{"formula": "hydroxylated (101) face of α-cristobalite SiO₂ with 4.9 OH nm⁻² present as single silanols", "case": "band of the Si-O stretch of O bonded to Mo and Si (mixed with the symmetric Mo-O stretch of O bonded to Mo; Mo-O stretch of O bonded to Mo and Si; one mode per cell) at the reacting site after the step O-SiMe3* + MoO2Cl2 → O-MoO2Cl* + SiMe3Cl (earlier: SiMe3(NMe2) binds at O-H and loses NMe2 as HNMe2), lateral cell size 1.6 nm²", "xc": "rev-vdW-DF2", "remark": "the product may have lower forms", "bond length averaged over the stretching bonds [Å]": 1.645}